DFT-PBEsol run on Al1 Co1 Cu2 (No. 99), Au-for-Cu substitution (next to 2 Al, 4 Co and 8 Cu), substitution level 1/16 finished: substitutional energy = 0.1 eV
rSCAN run on ordered Ba0.75Sr0.25S (No. 221), La-for-Sr substitution, substitution level 1/4 (remark: doubtful: it includes the strain energy of another functional's geometry) finished: substitutional energy = 0.4 eV
r²SCAN+D3(BJ) run on I2 S1 Sb2 Se1 (No. 31), Mg-for-Sb substitution (3-fold site), substitution level 1/8 (remark: doubtful: it includes the strain energy of another functional's geometry) finished: substitutional energy = -1.2 eV
PET-OMat-S (machine-learned potential) run on ordered In0.5Ga0.5As0.5Sb0.5 (No. 160), S-for-Sb substitution, substitution level 1/7 finished: substitutional energy = -1.1 eV
DFT (r2SCAN) run on ordered Sc0.75Al0.25N (No. 166), Ti-for-Sc substitution (site 1 of 2), substitution level 1/12 finished: substitutional energy = 0.5 eV
DFT-PBEsol run on Cu4SeTe3 (P-6m2), As substituting for Te (site 1 of 2), 1 in 12 finished: substitutional energy = 0.1 eV
DFT-PBE run on A15 Nb3Pt (Pm-3n), Ti substituting for Nb, 1 in 24 (remark: doubtful: it includes the strain energy of another functional's geometry) finished: substitutional energy = -0.5 eV
DFT (r2SCAN) run on hexagonal trilithium phosphide (No. 194), Sn-for-P substitution, +2% biaxial strain in the (0001) plane, 1/18 doping (remark: doubtful: it includes the strain energy of another functional's geometry) finished: substitutional energy = 2.6 eV
DFT-PBEsol run on Ge3 La1 V1 (No. 194), Ba-for-La substitution, substitution level 1/6 finished: substitutional energy = 1.1 eV
DFT (LDA) run on Cd2 S5 Se1 Zn4 (No. 156), Cu-for-Cd substitution (next to 1 S and 3 Se), substitution level 1/6 (remark: doubtful: it includes the strain energy of another functional's geometry) finished: substitutional energy = 0.5 eV
DFT (r2SCAN) run on AlB2-type zirconium boride, C-for-B substitution, substitution level 1/16 finished: substitutional energy = 1.9 eV
DFT-PBE run on GeSi2N4 (Cc), C substituting for N (site 4 of 4), 1 in 16 (remark: doubtful: it includes the strain energy of another functional's geometry) finished: substitutional energy = 2.7 eV